Computed values

| crystal | symmetry | case | theory | remark | result |
|---|---|---|---|---|---|
| bare 4H-SiC(11-20) | - | surface C atom (bonded to H and 3 Si; level with the adsorbate-free surface's top heavy atom) beside reacted HBr (split into Br (on Si) and H (on C)), 0.93 nm⁻² coverage | PBEsol ΔSCF on r²SCAN+rVV10 geometries | its lab check passed, but had no case like this; other products may be lower | core-level C 1s binding energy (from the vacuum level of the adsorbate-free surface, calibrated to one measured line) 288.93 eV; core-level C 1s binding-energy shift (relative to the substrate's own line) 0.83 eV |
| amorphous SiO2 with 4.1 OH groups per square nanometer | - | reaction O-H* + O-V(NMe2)3* → (O)2V(NMe2)2* + HNMe2 (later ligand exchange; following O-H* + V(NMe2)4 → O-V(NMe2)3* + HNMe2; the grafted V is bonded to one O of the surface), 1.45 nm² slab cell | transition-state theory on rev-vdW-DF2//r²SCAN+rVV10 | r2SCAN+rVV10 missed its lab check on barriers; a higher saddle may lie on the way; one patch of a glass that a learned potential made; the products lie above the transition state | log10 of the rate constant of crossing the barrier in s⁻¹ (100 °C) 6.4; log10 of the rate constant of crossing the barrier in s⁻¹ (200 °C) 7.6; log10 of the rate constant of crossing the barrier in s⁻¹ (300 °C) 8.5; log10 of the rate constant of crossing the barrier in s⁻¹ (400 °C) 9.0 |
| TiSi2 | Cmcm | Y on Ti's site, rich limits set by the pure elements or spontaneous vacancies, ignoring other compounds | r²SCAN | not checked against measurements | solution energy (Ti-rich, Y from bulk Y) 1.02 eV; solution energy (Si-rich, Y from bulk Y) -0.39 eV |
| the aqueous equilibrium [La(C2H7O7P2)(H2O)7]²⁺ ⇌ [La(C2H6O7P2)(H2O)6]⁺ + H2O + H⁺ | - | ligand, in any protonation state: 1-hydroxyethane-1,1-diphosphonate | ωB97M-V/C-PCM//B3LYP-D4 with no outer waters and a literature proton hydration energy | the same calculation in ωB97M-V/SMD missed its lab check | pKa at 25 °C 0.3 |
| bare (110)-oriented RuAl surface | - | ordered monolayer of the thiol C18H38S (R-SH → RS* + ½ H2, R = octadecyl) | rev-vdW-DF2 | not checked against measurements; r2SCAN+rVV10's magnetism here may be an artefact; a small difference, which magnifies errors | reaction energy per added molecule (on going from 3.19 to 3.99 per nm², negative if favourable) -3.9 eV; reaction energy per added molecule (on going from 3.99 to 5.32 per nm², negative if favourable) -2.6 eV |
| 3-atom tungsten cluster supported on hydroxylated α-Al2O3(0001) bearing 15.3 bridging OH per square nanometre | - | most stable cluster geometry obtained, surface reaction not included | r²SCAN+rVV10 | this method missed its lab check; the intact adatom is only metastable; rests on an intact structure that is metastable against reacting with the surface; the flat form isn't level | binding energy per atom against isolated adatoms (positive if bound) 2.65 eV |
| Al(CH3CH(CH2)CH3)2(Me-amd) on Al/Rh-terminated RhAl(110) | - | Me-amd: N,N'-dimethylacetamidinate | detailed balance with unit sticking on optB88-vdW//rev-vdW-DF2 | the same calculation in rev-vdW-DF2 missed its lab check on binding energies | log10 of the desorption rate constant in s⁻¹ (200 °C) -0.5 |
| TaC | Fm-3m | Pd on Ta's site, rich limits set by the pure elements or spontaneous vacancies, ignoring other compounds | RPBE on r²SCAN geometries | not checked against measurements | solution energy (Ta-rich, Pd from bulk Pd) 3.68 eV; solution energy (C-rich, Pd from bulk Pd) 3.26 eV |
| buckled-dimer Si0.5Ge0.5(100)p(2×2) surface without adsorbates | - | O atom (bonded to H and C, and to Si of the surface) of intact adsorbed EtOH, 0.82 nm⁻² coverage | r²SCAN on r²SCAN+rVV10 geometries | one random arrangement of the alloy | Bader charge of O (ground state) -1.34 e; Bader charge of O (with the core hole, counting its charge) -0.87 e; adsorbate's gain of Bader electrons with the core hole (which overstates the charge transfer) 0.27 |
| N_O + H near the interface of amorphous HfO2 on amorphous In3GaZn2O8 | - | 2.6 Å into the a-In3GaZn2O8 from interface 1 | HSE06 | one site in one model | net spin moment (charge state +2) 0.00 μB |
| encounter complex in the gas-phase protolytic reaction of Ru(OH)Cl(CO)3 with H2O yielding Ru(OH)2(CO)3 and HCl | - | singlet state | ωB97M-V//ωB97X-D3(BJ) | not checked against measurements | enthalpy at 298 K relative to the separated reactants -104.2 kJ/mol |
| amorphous InGaZnO_x (In/Ga/Zn molar ratio 10/1/1) | - | O atom (bonded to 3 In and 1 Ga at 1.87 to 2.44 Å), quenched structure 7, no defects | r²SCAN | such values missed their lab check; a learned potential made the glass | quadrupole coupling C_Q of ¹⁷O 3.40 MHz; field-gradient asymmetry η 0.42 |
| extra Rh atom in H-free amorphous silicon oxycarbide with 9% C | - | total charge +1, sample mean over the set of cells | DD-PBE0 on r²SCAN geometries | not checked against measurements; the glass is a bond-switching model; an electronic state is unsure | barrier to migrate 10 Å from its lowest site 1.81 eV |
| HfO4Zr | Pc, No. 7 | lanthanum substituting for zirconium adjacent to lanthanum substituting for hafnium, polar o-phase, (001) planes stacked Hf/Zr/Hf/Zr, q = 0 | r²SCAN | such values missed their lab check | initial-state O 1s binding-energy shift from the perfect crystal (one atom 3.2 Å from the defect's centre) -0.27 eV; initial-state O 1s binding-energy shift from the perfect crystal (one atom 3.3 Å from the defect's centre) 0.11 eV; initial-state O 1s binding-energy shift from the perfect crystal (one atom 3.7 Å from the defect's centre) 2.88 eV; initial-state O 1s binding-energy shift from the perfect crystal (one atom 3.8 Å from the defect's centre) -0.27 eV; initial-state O 1s binding-energy shift from the perfect crystal (one atom 3.9 Å from the defect's centre) -0.40 eV; initial-state O 1s binding-energy shift from the perfect crystal (one atom 4.0 Å from the defect's centre) -0.12 eV |
| O-site F dopant in a-In2O3 | - | O site originally coordinated by three In atoms at 2.09, 2.10 and 2.17 Å | r²SCAN | a learned potential made the glass; not checked against measurements; one site in one model | Fermi level, counted upwards from the conduction band minimum, at which the ion takes two electrons and parts into a neutral O vacancy and a distant ion (charge +1) 1.36 eV |
| aqueous oxidation of the Si-Si bond of Si(OH)3-Si(OH)3 (a cluster model of silicon) by peracetic acid | - | stepwise oxidative pathway, 1 M etchant, 3 added explicit waters | ωB97M-V/SMD//B3LYP-D4 | this method missed its lab check | gas-phase electronic part of the Gibbs energy barrier at 25 °C -2.0 kJ/mol; continuum solvation part of the Gibbs energy barrier at 25 °C 13.3 kJ/mol; zero-point part of the Gibbs energy barrier at 25 °C 11.9 kJ/mol; thermal enthalpy part of the Gibbs energy barrier at 25 °C -7.2 kJ/mol; entropic (-TΔS) part of the Gibbs energy barrier at 25 °C 71.3 kJ/mol |